First-principles data

Within HSE06 hybrid DFT, Zn_Cu (9-fold site) in trigonal Cu4Sc3Sn2 (P31m, trigonal) (1 out of 12) (remark: doubtful: it includes the strain energy of another functional's geometry) is found to have an energy of substitution of -0.42 eV.

P_Se in tetragonal Se4Ti5 (I4/m, tetragonal) (1 out of 12) was studied in r2SCAN+SOC (remark: doubtful: it includes the strain energy of another functional's geometry), where its energy of substitution equals 0.27 eV.

Within revTPSS, Ge_Ga (site 1 of 4) in orthorhombic Ga5In3P8 (Fmm2, orthorhombic) (1 out of 10) (remark: doubtful: it includes the strain energy of another functional's geometry) is found to have an energy of substitution of 1.49 eV.

Within HSE06 hybrid DFT, Ni substituting for In in In2Ge2O7 (Fd-3m) (1 in 8) is found to have an energy of substitution of 2.89 eV.

Within r2SCAN+D3(BJ), I_Te (site 2 of 2) in rhombohedral In4SSeTe2 (R3m, rhombohedral) (1 out of 8) (remark: doubtful) is found to have an energy of substitution of 0.61 eV.

Within HSE06 hybrid DFT, Hg_Cd in triclinic BaCd2K2Te4 (P-1, triclinic) (1 out of 6) (remark: doubtful: it includes the strain energy of another functional's geometry) is found to have an energy of substitution of 0.63 eV.

Ge_Al in rhombohedral AlC2O6Rb (R-3, rhombohedral) (1 out of 4) was studied in HSE06 hybrid DFT (remark: doubtful: it includes the strain energy of another functional's geometry), where its energy of substitution equals 6.27 eV.

Within DFT (PBEsol), Ge_B in rhombohedral B2InO6Sr (R-3, rhombohedral) (1 out of 8) is found to have an energy of substitution of 1.03 eV.

C substituting for O (site 1 of 2) in Zr4O (R-3) (1 in 6) was studied in vdW-DF2, where its energy of substitution equals 4.15 eV.

Bi_Zr (site 2 of 3) in trigonal S2Te4Zr3 (P3m1, trigonal) (1 out of 12) was studied in HSE06+D3(BJ), where its energy of substitution equals 3.83 eV.

Al_Co in tetragonal Co2Si2Zr (I4/mmm, tetragonal) (1 out of 10) was studied in r2SCAN+rVV10, where its energy of substitution equals 1.08 eV.

Within HSE06 hybrid DFT, Ti_Ge in chalcopyrite-type zinc germanium phosphide (1 out of 8) is found to have an energy of substitution of -0.51 eV.

Zn_Al in orthorhombic silver aluminate (Pna2_1, orthorhombic) (1 out of 8) was studied in r2SCAN+rVV10, where its energy of substitution equals 6.02 eV.

Within SevenNet-0+D3(BJ) (machine-learned potential), As substituting for Ge (site 1 of 6) in Ge11Si (C2) (1 in 44) is found to have an energy of substitution of 0.22 eV.

Within PET-OMat-S (machine-learned potential), Bi_Si in monoclinic Pd7Si2Sr3 (C2/m, monoclinic) (1 out of 6) is found to have an energy of substitution of 2.11 eV.

Pb_Cu in L11 CuPt (R-3m, rhombohedral) (1 out of 16) was studied in DFT (PBEsol), where its energy of substitution equals 0.77 eV.

Within vdW-DF3-opt1, Pb_Cu (site 2 of 3) in orthorhombic AlCu2GaO4 (Imm2, orthorhombic) (1 out of 8) (remark: doubtful: it includes the strain energy of another functional's geometry) is found to have an energy of substitution of 1.23 eV.

Within PET-MAD-S 1.6 (machine-learned potential), Po_Te (site 2 of 2) in monoclinic S2SeSn6Te3 (C2/m, monoclinic) (1 out of 9) (remark: doubtful: the cells may differ in a second way, such as a distortion that only some of them made, so their differences needn't come from the stated change) is found to have an energy of substitution of 0.05 eV.

Within r2SCAN+SOC, Hg_In (5-fold site) in triclinic Ga4In7Sr3 (P-1, triclinic) (1 out of 14) (remark: doubtful: it includes the strain energy of another functional's geometry) is found to have an energy of substitution of -0.11 eV.

Vanadium incorporated on the manganese sublattice in ilmenite-type CoMnO3 (1 out of 8) was studied in optPBE-vdW (remark: doubtful: it includes the strain energy of another functional's geometry), where its energy of substitution equals -1.71 eV.

Within HSE06 hybrid DFT, Al_In (next to 4 Ag and 8 Ti) in orthorhombic AgIn3Ti4 (Fmmm, orthorhombic) (1 out of 12) (remark: doubtful: it includes the strain energy of another functional's geometry) is found to have an energy of substitution of -0.19 eV.

As_N in rhombohedral Hf2InN (R-3m, rhombohedral) (1 out of 7) was studied in SCAN+rVV10 (remark: doubtful: it includes the strain energy of another functional's geometry), where its energy of substitution equals 3.88 eV.

Ag_Zn in trigonal Au2Ba3P4Zn2 (P-3m1, trigonal) (1 out of 8) was studied in PET-OMat-S (machine-learned potential), where its energy of substitution equals 0.48 eV.

Within DFT (PBEsol), Li_Zn in cubic HfIr2Zn (Fm-3m, cubic) (1 out of 8) is found to have an energy of substitution of 0.17 eV.